DFT results

r²SCAN+D3(BJ) gives the neutral Th(Os) defect in tetragonal thorium osmium silicide (ThOsSi3) (I4mm, #107) (25-site supercell, all Δμ = 0 relative to the elemental phases) (remark: doubtful: it includes the strain energy of another functional's geometry) a defect formation energy of 5.9 eV.
HSE06 predicts that a neutral Sr vacancy (10-fold site) in Sr3Cr2O8 (C2) (26-atom cell, from the pure elements) (remark: doubtful: it includes the strain energy of another functional's geometry) has a defect formation energy of 5.8 eV.
vdW-DF gives the neutral Va(Ag) defect (7-fold site) in monoclinic Ag2H2OFI (P21, #4) (28-site supercell, all Δμ = 0 relative to the elemental phases) a defect formation energy of 1.2 eV.
MACE-MPA-0 (machine-learned potential) gives a neutral Zn-on-Ag antisite in IrAg2Zn5 (C2/m) (32-atom cell, from the pure elements) a defect formation energy of 0.0 eV.
vdW-DF-cx gives a neutral Y vacancy in CaYZn4 (Immm) (24-atom cell, from the pure elements) (remark: doubtful: it includes the strain energy of another functional's geometry) a defect formation energy of 4.0 eV.
PBEsol gives a neutral Ta vacancy (6-fold site) in Sr2Ta5O9 (P4/mmm) (32-atom cell, from the pure elements) a defect formation energy of 4.7 eV.
HSE06 predicts that the neutral Va(Ir) defect (next to 5 Ir and 7 Rh) in triclinic Ir2Rh3 intermetallic (P-1, #2) (30-site supercell, μ_Rh at the Rh-rich limit) (remark: doubtful: it includes the strain energy of another functional's geometry) has a defect formation energy of 2.0 eV.
PET-OMat-S (machine-learned potential) gives the neutral S(Te) defect (site 1 of 2) in hexagonal Zn3STe2 (P63mc, #186) (36-site supercell, all Δμ = 0 relative to the elemental phases) a defect formation energy of -0.6 eV.
PBEsol predicts that the neutral Va(Ru) defect (next to 1 Ag, 9 Al and 4 Ru) in orthorhombic Ru2NiAgAl6 intermetallic (Amm2, #38) (30-site supercell, all Δμ = 0 relative to the elemental phases) has a defect formation energy of 1.9 eV.
WC predicts that a neutral Sb-on-Lu antisite in LuSb2O4Cl (P4/mmm) (32-atom cell, from the pure elements) (remark: doubtful: it includes the strain energy of another functional's geometry) has a defect formation energy of 7.2 eV.
r2SCAN predicts that the neutral Va(Se) defect in a sheet of SiSbSe3 (30-site supercell, all Δμ = 0 relative to the elemental phases) has a defect formation energy of 2.0 eV.
r²SCAN+rVV10 gives the neutral Va(Ga) defect (site 2 of 3) in monoclinic Ga3Al3N5P (Pm, #6) (24-site supercell, all Δμ = 0 relative to the elemental phases) a defect formation energy of 2.3 eV.
HSE06 predicts that the neutral Va(Ba) defect in tetragonal BaAg2Al2 intermetallic (I4/mmm, #139) (25-site supercell, all Δμ = 0 relative to the elemental phases) (remark: doubtful: it includes the strain energy of another functional's geometry) has a defect formation energy of 3.3 eV.
PBEsol gives the neutral B(i) defect in cubic V6IrAu intermetallic (Pm-3, #200) (32-site supercell, all Δμ = 0 relative to the elemental phases) a defect formation energy of 1.7 eV.
HSE06 predicts that the neutral B(i) defect in tetragonal UCu4Al8 intermetallic (I4/mmm, #139) (26-site supercell, all Δμ = 0 relative to the elemental phases) (remark: doubtful: it includes the strain energy of another functional's geometry) has a defect formation energy of 1.2 eV.
r2SCAN gives the neutral Va(Pt) defect in rhombohedral Mg4Rh2PtAu intermetallic (R-3m, #166) (32-site supercell, all Δμ = 0 relative to the elemental phases) a defect formation energy of 2.3 eV.
r2SCAN predicts that a neutral Ni vacancy (site 1 of 5) in CrNi14Ga (P4/mmm) (32-atom cell, from the pure elements) has a defect formation energy of 1.5 eV.
r2SCAN gives the neutral Va(Ta) defect in hexagonal TaWCN (P-6m2, #187) (32-site supercell, all Δμ = 0 relative to the elemental phases) a defect formation energy of 3.8 eV.
r2SCAN predicts that the neutral Va(Pt) defect in tetragonal HfRhPtZn intermetallic (I-4m2, #119) (32-site supercell, all Δμ = 0 relative to the elemental phases) has a defect formation energy of 3.1 eV.
PBEsol predicts that the neutral Va(Al) defect (site 1 of 3) in monoclinic indium aluminum antimonide (In4Al3Sb7) (Cm, #8) (42-site supercell, all Δμ = 0 relative to the elemental phases) (remark: doubtful) has a defect formation energy of 2.1 eV.
HSE06 predicts that a neutral Ga vacancy (site 1 of 6) in InGa6Sb7 (P1) (28-atom cell, from the pure elements) (remark: doubtful: it includes the strain energy of another functional's geometry) has a defect formation energy of 2.9 eV.
PBEsol gives the neutral La(i) defect in tetragonal lanthanum nickel phosphide (La2Ni4P3) (I-4m2, #119) (36-site supercell, all Δμ = 0 relative to the elemental phases) a defect formation energy of 1.7 eV.
PBEsol predicts that a neutral Cd vacancy (site 1 of 2) in NaCdSbS3 (C2/c) (24-atom cell, from the pure elements) has a defect formation energy of 3.0 eV.
PBEsol predicts that the neutral Va(Sr) defect (4-fold site) in orthorhombic Sr5Ag2In intermetallic (Fmmm, #69) (32-site supercell, all Δμ = 0 relative to the elemental phases) has a defect formation energy of 0.9 eV.
r2SCAN predicts that the neutral Al(N) defect (site 1 of 3) in monoclinic GaAlBN3 (Cc, #9) (36-site supercell, all Δμ = 0 relative to the elemental phases) has a defect formation energy of 9.3 eV.
r²SCAN+rVV10 predicts that the neutral Cu(S) defect in rhombohedral calcium copper sulfide (CaCu3S3) (R-3, #148) (28-site supercell, all Δμ = 0 relative to the elemental phases) (remark: doubtful: it includes the strain energy of another functional's geometry) has a defect formation energy of 3.2 eV.
r2SCAN gives the neutral Va(O) defect (site 2 of 4) in triclinic Zn2GeSi2O8 (P-1, #2) (26-site supercell, all Δμ = 0 relative to the elemental phases) a defect formation energy of 5.1 eV.
MACE-MPA-0 (machine-learned potential) predicts that the neutral H(i) defect in orthorhombic rubidium cobalt nickel sulfide (Rb2CoNi2S4) (Fmmm, #69) (36-site supercell, all Δμ = 0 relative to the elemental phases) has a defect formation energy of 0.1 eV.
PBEsol predicts that a neutral H interstitial in CaAu6Zn6 (P6/mmm) (39-atom cell, from the pure elements) has a defect formation energy of 0.5 eV.
PBEsol gives a neutral Ba vacancy in LiBa4Ta3O12 (Im-3m) (40-atom cell, from the pure elements) a defect formation energy of 8.9 eV.
LDA gives the neutral Va(Mo) defect in tetragonal calcium molybdenum oxide (CaMoO4) (I41/amd, #141) (48-site supercell, all Δμ = 0 relative to the elemental phases) (remark: doubtful: it includes the strain energy of another functional's geometry) a defect formation energy of 17.1 eV.
r2SCAN gives the neutral Xe(i) defect in trigonal cesium silver tin chloride (CsAgSnCl6) (P312, #149) (27-site supercell, all Δμ = 0 relative to the elemental phases) a defect formation energy of 0.5 eV.